First-principles data

NiTh$_2$N$_3$ (Immm) was studied in r2SCAN+rVV10, where its ΔE$_f$ equals -1.51 eV/atom.
BiIn$_2$O$_2$F$_5$ (Cmc2$_1$) was studied in r2SCAN+rVV10, where its ΔE$_f$ equals -2.43 eV/atom.
Li$_7$TlGa$_8$Te$_{16}$ (P$\bar{4}$) was studied in r²SCAN, where its ΔE$_f$ equals -0.67 eV/atom.
V$_4$Os (P4$_2$/mmc) was studied in r²SCAN, where its ΔE$_f$ equals -0.30 eV/atom.
Within r2SCANh, BiNb$_7$B$_8$O$_{32}$ (I$\bar{4}$2m) is found to have a ΔE$_f$ of -2.64 eV/atom.
LiNd$_3$CuSn(SO$_4$)$_4$(TeO$_3$)$_4$ (P1) was studied in r2SCAN+U, where its ΔE$_f$ equals -1.97 eV/atom.
Within r²SCAN, Zr8C5 (R-3m) is found to have a ΔE$_f$ of -0.83 eV/atom.
Within r²SCAN, Co$_{45}$Pt$_{15}$N$_8$ (P$\bar{3}$m1) is found to have a ΔE$_f$ of -0.02 eV/atom.
Within r²SCAN, BaZr$_{27}$Bi$_{18}$N$_{18}$ (P3m1) is found to have a ΔE$_f$ of -1.19 eV/atom.
Within r²SCAN, TaAlB$_4$ (P6/mmm) is found to have a ΔE$_f$ of -0.38 eV/atom.
Within HSEsol, K$_7$Ba$_8$CuNb$_8$S$_{32}$ (P1) is found to have a ΔE$_f$ of -1.55 eV/atom.
Within r²SCAN, CdIn$_3$GeN$_5$ (C222$_1$) is found to have a ΔE$_f$ of -0.08 eV/atom.
Within r²SCAN, Y$_5$Pt$_7$Se$_2$ (I4/mmm) is found to have a ΔE$_f$ of -1.44 eV/atom.
CdAl$_2$B$_3$ (P$\bar{3}$m1) was studied in r²SCAN, where its ΔE$_f$ equals 0.03 eV/atom.
Tb5Ag2Sb (I4/mcm) was studied in r2SCAN+rVV10, where its ΔE$_f$ equals -0.53 eV/atom.
Within r2SCAN+rVV10, Cs$_4$PbSnGe$_2$ (I$\bar{4}$) is found to have a ΔE$_f$ of -0.38 eV/atom.
Within r²SCAN, Au$_2$Ti$_4$N$_3$ (R$\bar{3}$m) (without spin polarization) is found to have a ΔE$_f$ of -1.43 eV/atom.
Ta3Au4 (I4/mmm) was studied in GGA-PBEsol, where its ΔE$_f$ equals -0.12 eV/atom.
DyOCl (R$\bar{3}$m) was studied in r²SCAN, where its ΔE$_f$ equals -3.48 eV/atom. When DyOCl (P4/nmm) is measured, the formation enthalpy is -978 kJ/mol (298 K).
Within r2SCAN+U, MgInO$_2$ (R$\bar{3}$m) is found to have a ΔE$_f$ of -1.85 eV/atom.
Within r2SCAN+rVV10, CsLaMgTe3 (Cmcm) is found to have a ΔE$_f$ of -1.52 eV/atom.
tetragonal SnBaF4 (P4/nmm, #129) was studied in r²SCAN, where its ΔE$_f$ equals -3.34 eV/atom.
Within r²SCAN, Hf2Te (P4/nmm) is found to have a ΔE$_f$ of -0.57 eV/atom.
Within r2SCAN+rVV10, PbSnTa$_2$S$_4$ (Cm) (without spin polarization) is found to have a ΔE$_f$ of -0.92 eV/atom.
RbNaY$_2$O$_4$ (P6$_3$/mmc) was studied in r²SCAN, where its ΔE$_f$ equals -3.00 eV/atom.
Ru$_3$Ir (Pm$\bar{3}$m) was studied in r²SCAN, where its ΔE$_f$ equals 0.03 eV/atom.
Within r²SCAN, Cu$_5$Si (C2/m) is found to have a ΔE$_f$ of -0.03 eV/atom.
pre-perovskite PbTiO$_3$ was studied in HSE, where its ΔE$_f$ equals -2.38 eV/atom. In the lab, PbTiO3 (tetragonal, P4mm) shows a formation enthalpy of -1145.2 kJ/mol (298 K).
Within r²SCAN, Cr$_8$Mn (I4/mmm) is found to have a ΔE$_f$ of 0.02 eV/atom.
Within HSE, PbIn$_{15}$O$_{24}$ (P$\bar{1}$) is found to have a ΔE$_f$ of -1.57 eV/atom.
Zn9Se8Cl2 (Pm) was studied in r2SCAN+rVV10, where its ΔE$_f$ equals -0.89 eV/atom.
GaAl3O6 (R-3) was studied in HSE, where its ΔE$_f$ equals -2.84 eV/atom.